Simulation summary

- theta-alumina, complex of an aluminum monovacancy and the hydrogen interstitial, charge -1, spin 1/2, on the Al site with 4 O at a mean 1.77 Å, about Cs symmetry, nucleus: Al with 4 O at 1.75 to 1.80 Å, 4.32 Å from the atom with the most spin, mean of 2 alike: DD-PBE0 on HSE06 geometries ²⁷Al CQ 5.60 MHz, net spin within the atom's Voronoi cell 0.000 electrons
- Ge_i in amorphous Ni₅₅W₄₅, relaxed from the largest voids, mean over sites: RPBE on r2SCAN geometries (remark: not checked against measurements; a learned potential made the glass) dissolution energy relative to bulk Ge -0.07 eV
- unmodified RuAl (110) surface, ordered monolayer of the alkyne C6H10 (R-C≡CH → RCC* + ½ H2, R = butyl), 5.32 molecules per nm², 2 per cell: r2SCAN+rVV10 on rev-vdW-DF2 geometries (remark: this kind of calculation missed its lab check; r2SCAN+rVV10's magnetism here may be an artefact; such changes were mostly too negative) work function change upon coating -1.36 eV
- 0.5 ML O(3-fold hollow)/Mo(110)-(2×1), O atom (in C9H21O3Ti; bonded to C and Ti, and to Mo of the surface) of reacted Ti(OiPr)4 (split into C9H21O3Ti (on Mo and O) and C3H7O (on Mo)), coverage 0.55 per nm²: r2SCAN ΔSCF on r2SCAN+rVV10 geometries (remark: its lab check passed, but had no case like this; other products may be lower) O 1s core-level binding energy (CLBE, Fermi-level reference, aligned to one measured peak) 531.19 eV
- monoclinic hafnium oxide, complex of substitutional titanium on the hafnium site and the lithium interstitial, charge +1, atom: Ti with 7 O at 1.91 to 2.49 Å and 1 Li at 2.37 Å, part of the defect: HSE06 ΔSCF on r2SCAN geometries (remark: such values missed their lab check, which had only other elements) Ti 2p core-level shift with respect to Ti_Hf in the 0 charge state 0.30 eV
- Ga/1T-ZrS₂ monolayer (single adatom): transition-state theory on r2SCAN+rVV10 (remark: this method missed its lab check on barriers; may depend on the cell and k-mesh) hop frequency per pathway in the easiest direction at 25 °C 6.7e+09 s⁻¹, hop frequency per pathway in the easiest direction at 100 °C 2.1e+10 s⁻¹, hop frequency per pathway in the easiest direction at 250 °C 7.3e+10 s⁻¹
- clean In₀.₅Ga₀.₅As(110) slab, Cl atom (bonded to Cl, and to Ga of the surface) of intact adsorbed Cl2, coverage 0.69 per nm²: r2SCAN on r2SCAN+rVV10 geometries (remark: the alloy is an ordered stand-in; at best metastable, as a reacted form is lower) Bader effective charge of chlorine in the ground state -0.26 e
- Al(CH₃)₂(ads) → Al(CH₃)(ads) + CH₃(ads) on RhAl(110) (Al/Rh termination, Al precoverage 9.9 nm⁻²), 1.01 nm² cell: harmonic transition-state theory on optB88-vdW//rev-vdW-DF2 (remark: the same calculation in rev-vdW-DF2 missed its lab check on clean surfaces' barriers; the saddle is mainly another motion than the bond's breaking) base-10 logarithm of the forward reaction rate constant in s⁻¹ at 200 °C 12.6, base-10 logarithm of the forward reaction rate constant in s⁻¹ at 300 °C 12.6, base-10 logarithm of the forward reaction rate constant in s⁻¹ at 400 °C 12.6, lg(k_rev/s⁻¹) at 300 °C, site-normalised, unit coverages 2.5
- oxygen interstitial close to the amorphous ZrO₂/amorphous SiO₂ interface, 0.4 Å into the amorphous ZrO2 from interface 1, bonded to 1 O + 1 Zr at charge +2, bonded to 1 Si + 1 Zr at charge -2: HSE06 hybrid DFT (remark: one site in one model; shallow levels aren't counted; includes a wider rearrangement of the stack) stable charge state at the a-ZrO₂ VBM 2 e, stable charge state at the CBM of amorphous ZrO₂ -2 e
- antipolar o-Hf₀.₅Zr₀.₅O₂ (100) film (Pbca, freestanding, 6 cation layers thick), indexed on a 10.0 × 5.2 × 5.1 Å cell, Hf and Zr in alternate planes, with 2 HCl taken up on each face per 27 Å² cell: r2SCAN+rVV10 (remark: not checked against measurements) mean cation–chlorine bond length for 1-fold coordinated surface chlorine 2.40 Å, mean q_Bader of surface Cl bound to 1 cation -0.63 e, average bond length of 4-fold coordinated surface O 2.17 Å, mean net Bader charge of surface O coordinated to 4 metal atoms -1.33 e, average bond length of surface OH bridging 2 metal atoms 2.16 Å, mean net Bader charge of OH bridging 2 cations at the surface -0.67 e
- germanium (Ge) (Fd3̄m), In_Ge at the 30° Shockley partial, Burgers vector 1/6⟨112⟩, line along ⟨110⟩, glide plane (111), core structure: glide set, with its core atoms paired along the line, one defect per 16.1 Å of line: r2SCAN meta-GGA (remark: this method missed its lab check in Si) defect–dislocation interaction energy, attraction counted as positive, Fermi energy 0.09 eV above the valence band edge 0.42 eV, defect–dislocation interaction energy, attraction counted as positive, Fermi energy 0.23 eV above the valence band edge 0.42 eV
- beta-Ga2O3 (C2/m), Be on Ga's site next to Ti on Ga's site, in its lowest form at each charge: r2SCAN meta-GGA (remark: the supercell may bias an open shell's anisotropy; not checked against measurements) rate of change of the formation energy with equibiaxial tensile strain in (001), charge -1, Fermi level at the top of the valence band 34 meV/%, formation energy change per unit tensile strain under [100] uniaxial stress, q = -1, EF at the valence band maximum 2 meV/%
- first intermediate of aqueous H₂O₂-driven oxidation of the Ge-Si bond of Ge(SiH₃)(OH)F-SiH₃, a SiGe cluster model, 3 further explicit waters, etchant at 1 mol/L, multistep oxidation; at this point: with the bond whole: ωB97M-V/SMD//B3LYP-D4 Wiberg bond order between the central Ge and the leaving Si 0.55, IAO atomic charge at the Ge centre 0.65 e, leaving-silicon IAO charge 0.76 e
- P_Si at the coincidence-site interface between C54 TiSi₂(001) and bcc-Ta(110), substituting on the most compressed Si site, one solute atom per 1.18 nm², matched at 6:15 surface cells, rotated by 10.7°, Ta strained by 1.6% and 0.2%, with a the shortest axis and c the longest: r2SCAN meta-GGA (remark: not checked against measurements; an idealized interface, with no sites tried inside the Ta) E_seg relative to a substitutional site in bulk TiSi₂ (negative if bound) -0.12 eV
- non-crystalline Ga-Zn oxide of metal composition Ga:Zn = 1:1, Zn atom (bonded to 4 O; 3.32 Å from the defect) at interstitial H (charge -1; as H on metal; nearest metals Ga at 1.6 Å, Zn at 2.1 Å, Ga at 2.9 Å, Zn at 3.0 Å and Zn at 3.3 Å): HSE06 on r2SCAN geometries (remark: such values missed their lab check; a learned potential made the glass; usually not the lowest form at this charge) ⁶⁷Zn quadrupole coupling C_Q (eQV_zz/h) 9.5 MHz
- bare hexagonal La2O3(0001), ordered monolayer of the carboxylic acid C11H5F17O2 (R-COOH → RCOO* + H*, R = 1H,1H,2H,2H-perfluorodecyl, H* on a surface anion), 3.74 molecules per nm², 2 per cell: rev-vdW-DF2 (remark: this kind of calculation missed its lab check; includes a rearrangement of the surface) ML thickness (top atom of uncoated substrate to top atom of film, leaving out H) 15.6 Å
- clean (111) face of Y₂O₃ in the bixbyite structure, etch step *OH + *OH → *O + H2O(g) (H2O forming from OH and a neighbouring OH; once the site has reacted with 2 HBr), 1.94 nm² cell: RPBE//r2SCAN+rVV10 (remark: not checked against measurements; a better way to the gas may need less; the initial surface may have a lower form; the saddle may be that of another motion) effective barrier (largest energy rise from an earlier to a later state along the pathway, including desorption) 2.72 eV
- anatase (titanium dioxide), substitutional chromium on the titanium site, charge 0, spin 1, about C2v symmetry, nucleus: O with 1 Cr at 1.89 Å and 2 Ti at 1.95 to 1.99 Å, 1.89 Å from the atom with the most spin, mean of 2 alike: r2SCAN on HSE06 geometries quadrupolar coupling constant χ of oxygen-17 -3.11 MHz, net spin within the atom's Voronoi cell -0.005 electrons
- α-cristobalite SiO2(101) with 4.9 single silanols per nm², band of the antisymmetric Mo-Cl stretch of Cl bonded to Mo (one mode per cell) at the reacting site before the step O-MoCl4* + H2S → O-MoCl3(SH)* + HCl (earlier: MoCl5 binds at O-H and loses Cl as HCl), 1.6 nm² cell: rev-vdW-DF2 (remark: not checked against measurements) integrated IR absorption intensity per cell, polarised along the surface normal 2.0 km/mol
- zinc-blende gallium phosphide, complex of substitutional zinc on the gallium site and a phosphorus monovacancy, charge +1, spin 1/2, about C3v symmetry, nucleus: P with 4 Ga at 2.32 to 2.39 Å, 2.32 Å from the atom with the most spin, mean of 3 alike: r2SCAN on HSE06 geometries (remark: this charge is never the stable one) net spin within the atom's Voronoi cell 0.024 electrons
- Ce-substituted anatase TiO₂ (I41/amd) ([Ce] = 1.8×10²¹ cm⁻³, 6.25% of Ti sites), periodic array of neutral dopants, at the undoped r2SCAN lattice, no spin-orbit coupling: TASK on r2SCAN geometries (remark: not checked against measurements; other states lie between the host-like edges) calculated lowest unoccupied minus highest occupied band energy in the doped supercell over the k-point set 2.954 eV
- amorphous La2Si2O7, one He atom, at one cell's lowest site, centred 2.62 Å from the nearest atom of the undisturbed glass, closest contact He to O 2.63 Å: PBE0-D3(BJ) on r2SCAN+rVV10 geometries (remark: not checked against measurements; a learned potential made the glass) solution energy E_sol (gas-phase reference, negative = bound) 0.03 eV
- zinc-blende gallium arsenide, complex of substitutional magnesium on the gallium site and an arsenic monovacancy, charge +1, spin 1/2, about C3v symmetry, nucleus: As with 4 Ga at 2.44 to 2.47 Å, 6.01 Å from the atom with the most spin, mean of 3 alike: HSE06 hybrid DFT (remark: this charge is never the stable one; not fully relaxed; the isotropic part lacks core polarization; in a test radical the isotropic part was over 25% off the all-electron value) ⁷⁵As principal hyperfine coupling constant of smallest magnitude 5.72 MHz, ⁷⁵As A-tensor principal value (second largest in magnitude) 5.87 MHz, largest-magnitude principal value of the ⁷⁵As hyperfine tensor 14.2 MHz
- fcc Rh Σ7(321)[1̄11] symmetric tilt GB with Ti solute, substituting for Rh, 3.7 solute atoms per nm²: r2SCAN meta-GGA (remark: the solute's site lies off the boundary plane) minimum Ti-Rh distance 2.58 Å, q_Bader(Ti solute) 1.56 e, dilation normal to the GB plane relative to the clean GB 0.04 Å
- o-phase Hf₀.₅Zr₀.₅O₂(100) on an amorphous SiO₂ layer, Si atom (bonded to 4 O at 1.59 to 1.82 Å; 2.9 Å from the defect's centre; 6.1 Å into the amorphous SiO2 from the other interface) at an O vacancy (charge +2; 4.6 Å into the amorphous SiO2 from the interface) in a stack: PBEsol ΔSCF on HSE06 geometries (remark: atoms' shifts narrowly missed their lab check; one small model of the interface; the alloy is an ordered stand-in; atoms move off their sites; the frozen core made Si's shifts 12% too large in test molecules; not converged with the cell's size) Si 2p binding energy shift with respect to the same atom without the defect 1.39 eV, Si 2p core-level shift in the initial-state approximation, with respect to the same atom in the absence of the defect 1.52 eV
- aqueous cleavage of the Si-O bond of Si(OSi(OH)3)2F-OSi(OH)3 (a cluster model of SiO2) by water (helped by H3PO4), 3 further explicit waters, etchant at 1 mol/L, associative path: LC-ωPBE-D3(BJ)/SMD//B3LYP-D4 (remark: this method missed its lab check) G_rel of the product complex (25 °C, reference: infinitely separated reactants) 33.3 kJ mol⁻¹
- non-crystalline In-Ga oxide of metal composition In:Ga = 1:5, O atom (neighbours Ga at 1.84 Å (which has 4 O), Ga at 1.89 Å (4 O), Ga at 1.95 Å (5 O); 2.71 Å from the defect) at an O vacancy (charge 0; the missing O was bonded to 3 Ga; nearest metals Ga at 1.5 Å, Ga at 1.8 Å, Ga at 2.4 Å, Ga at 2.9 Å and In at 3.6 Å): r2SCAN meta-GGA (remark: not checked against measurements; a learned potential made the glass; with the core hole its sign may differ) initial-state O 1s core-level binding energy shift relative to the O average in the defect-free film 1.08 eV, O 1s binding energy shift in the initial-state approximation, relative to the same atom without the defect 0.45 eV
- the reaction IrCl(CO)3* → Ir(CO)3* + Cl* on Ir(111) precovered with 3.9 C2H5 per nm², 1.03 nm² cell: harmonic transition-state theory on RPBE//rev-vdW-DF2 (remark: the layer rearranges into a higher form than its reference, and a lower one may exist; an adsorbed state may be short-lived; it may split as it lands; the saddle has no imaginary mode on a rigid slab; may be too fast, as any rise to the separated fragments isn't counted; the reactant is unbound in this method, so this means little) base-10 logarithm of the forward reaction rate constant in s⁻¹ at 200 °C 10.6, base-10 logarithm of the forward reaction rate constant in s⁻¹ at 300 °C 11.0, base-10 logarithm of the forward reaction rate constant in s⁻¹ at 400 °C 11.2
- non-crystalline In-Zn oxide of metal composition In:Zn = 2:1, O atom (bonded to 3 In and 1 Zn; 3.33 Å from the defect) at an O vacancy with one H 3.8 Å away (charge -1; as H on metal; the missing O was bonded to 3 In and 1 Zn; the metals nearest to the vacant site are Zn at 1.8 Å, In at 1.8 Å, In at 2.2 Å, Zn at 2.9 Å and In at 3.2 Å): r2SCAN meta-GGA (remark: not checked against measurements; a learned potential made the glass; it may ionize in a larger cell; metals trap two of the electrons, and in HSE06 such forms are almost never as stable as charge +1; without the cell's charged background, about 0.2 eV higher per unit of positive charge; with the core hole its sign may differ) initial-state O 1s core-level binding energy shift relative to the O average in the defect-free film 0.07 eV, O 1s binding energy shift in the initial-state approximation, relative to the same atom without the defect 0.12 eV
- diffusion of the interstitial O along the coincidence interface of Al-terminated θ-CuAl2(001) with TiN(001), matched at 1:4 surface cells, rotated by 0°, TiN strained by 0.3% and 0.3%: RPBE (remark: the same calculation in r2SCAN missed its lab check; an idealized interface) energy of the defect at the boundary minus that of the same defect in bulk CuAl₂ -0.26 eV
- GaF₃(011̄2) with a single extra GaF₃ formula unit, ligand transfer F* + SiCl4 → Cl* + SiFCl3, which hands Cl to the added Ga atom (originally bonded to 6 F), 2.01 nm² cell: HSE06-D3(BJ)//r2SCAN+rVV10 (remark: not checked against measurements) adsorption energy of the reactant in the initial state, negative when bound -0.62 eV, E(adsorbed products) − E(separated reactants) -0.26 eV, ΔE_rxn (separated reactants → separated products, lowest-energy surface configuration found) -0.85 eV
- the aqueous cleavage of the B-O bond of B(OH)2-OPO(OH)2 (a cluster model of borophosphosilicate glass) by H3PO4, 3 further explicit waters, etchant at 1 mol/L, associative path: PBE0-D3(BJ)/SMD//B3LYP-D4 (remark: this method missed its lab check; a lower path may exist) overall free-energy barrier ΔG‡ (25 °C, largest climb from the reactants or any earlier minimum) 24.7 kJ mol⁻¹, log10 of the reaction rate per bond in 1/s from the Eyring equation at 25 °C with 1 M etchant 8.5